We ran DFT-r2SCAN on the (100) surface of Bi12AlO20 [I23] and found that its E_surf is 0.49 J m⁻². We ran DFT-r2SCAN on the (1 1 0) surface plane of Ru7IrO16 [Immm] and found that its E_surf is 1.80 J m⁻². We ran DFT-HSE06 on BaZn4Sc2O8 [P2/m] and found that its computed bandgap energy is 3.93 eV. When K2TeS2 [Cmc21] (wavelength: 10600) is calculated with at 10600 nm, r2SCAN carried to HSE06's gap by Miller's rule, the maximum phase-matched d_eff at 10600 nm is 113.92 pm/V, the NLO FOM d²/n³ (phase-matched, 10600 nm) is 950.35 pm²/V², the orientationally averaged second-order non-linear coefficient d for a 10600 nm pump is 129.86 pm/V and the largest second-harmonic d coefficient for all-parallel polarisations at a fundamental wavelength of 10600 nm is 214.4 pm/V. When Mo4SiO8 [F-43m] is calculated with r2SCANh, the computed min. direct gap is 2.14 eV, the computed fundamental gap including spin–orbit effects is 1.79 eV and the mass density is 6.46 g/cm^3. When TaNb2VIr4Ge4 [Pm] is calculated with Meep, on r2SCAN, the wire-grid polarisation extinction ratio for 365 nm light is 35.0 dB and the wire-grid polarizer transmittance at 365 nm is 64 %. We ran DFT-HSE06 on SrAgCuSiTe4 [P3_1] and found that its computed bandgap energy is 1.69 eV. When InAlTe2IBr [P3m1] is calculated with a fit to the RPA's screening (on r2SCAN's bands), the reciprocal screening length is 1.12 Å⁻¹. When α-manganese(II,III) oxide is calculated with r2SCAN+U, the bulk modulus B is 142 GPa. When it is measured, the bulk modulus is 137 GPa (hausmannite, powder, isothermal, K' assumed 4, diamond anvil cell XRD). We ran r2SCAN+rVV10 on Sr7Bi3O2 [I4/mmm] and found that its G-modulus is 22 GPa and its E is 55 GPa. When TaSn2 [P6_222] is calculated with DFT-r2SCAN, the mass density is 11.27 g/cm^3, the energy above the convex hull of competing phases is 169 meV/atom, the atomization energy per atom is 4.69 eV per atom and the DOS at E_F is 0.57 per eV per atom. We ran DD-r2SCANH with spin-orbit coupling on LiZrIrSn [F-43m] and found that its DD-r²SCANH direct–fundamental gap difference E_g,dir − E_g is 0.43 eV. We ran r2SCANh on Ga2Al5P5S3 [Cmc2_1] and found that its heat of formation is -0.84 eV per atom. When Fe4O3F5 [Cmcm] is calculated with Boltzmann equation in r2SCAN+U, the proportion of κ_lat due to intermode phonon tunnelling at room temperature (Boltzmann transport, r²SCAN+U) is 12.49 % and the mean relative phonon linewidth at room temperature (BTE, r2SCAN+U) is 2.32 %. We ran DFT-r2SCAN on Au2InAlTe4 [I222] and found that its magnetic moment is 0.00 Bohr magnetons per atom. We ran DFT-r2SCAN on Al7Si2P7 [R3m] and found that its cell volume per atom is 20.6 Å³/atom. When GdMgRuB6 [Pmma] is calculated with DFT-r2SCAN, the phonon mean free path at which the normalized cumulative κ_L reaches 0.5 (BTE with r2SCAN, T = 300 K) is 139.2 nm, the four-phonon contribution to the total scattering rate of heat-carrying phonons at room temperature (BTE, r2SCAN) is 1.7 % and the lattice thermal conductivity enhancement on isotopic purification at room temperature (r2SCAN) is 14.8 %. When NaCl-type indium monoselenide is calculated with DFT-r2SCAN, the root mean square Fermi velocity is 9.04 10⁵ m/s, the unscreened plasma frequency along a is 6.53 eV, the plasma frequency ω_p along b is 6.53 eV and the intraband plasma frequency for c-axis polarisation is 6.53 eV. We ran AMSET without the carriers' screening of phonons (r2SCAN's bands fitted to HSE06's, with spin-orbit coupling) on Se5S [P2/c] (temperature: 600, bands: hse06, carriers: holes, doping: 19) and found that its μ_h (AMSET, 600 K) is 42 cm²/(V s), its hole mobility μ_h at 600 K along the second-highest-mobility axis (AMSET) is 44 cm²/(V s), its relative contribution of polar optical phonons to hole scattering in the pure crystal at 600 K is 50 %, its Fröhlich scattering rate for holes in the pristine material at 600 K is 19.0 per ps, its μ_h (p = 10¹⁹ cm⁻³, 600 K, AMSET) is 19 cm²/(V s) and its AMSET-predicted p-type electrical conductivity at a carrier density of 10¹⁹ cm⁻³ and T = 600 K is 30 S/cm. We ran DFT-r2SCAN on fluorite-type nickel disilicide and found that its heat of formation is -0.35 eV per atom. Experiment gives it a formation enthalpy of -86.5 kJ/mol, or -0.299 eV/atom (298 K). When SmScO3 [Pnma] is calculated with DFT-r2SCAN, the electronic part of the relative permittivity at the r²SCAN level is 4.47. When In3O2 [P-3m1] is calculated with DFT-PBEsol, the cell volume per atom is 18.0 Å³/atom. When PbBi12O20 [I23] is calculated with DFT-r2SCAN, the electronic part of the relative permittivity at the r²SCAN level is 5.71. When Sr11GaBi6Sb3 [Iba2] is calculated with r2SCAN+rVV10, the cell volume per atom is 34.9 Å³/atom.